First-principles data

Task: estimate the r²SCAN+rVV10 result for the (100) facet of Co$_2$PtNi (space group I4/mmm, tetragonal) (5.4 Å slab).
Answer: work function φ 4.90 eV

Task: estimate the DFT-HSE06 result for the (110) facet of RuNi$_4$ (space group I4/m, tetragonal) (11.9 Å slab).
Answer: work function φ 4.69 eV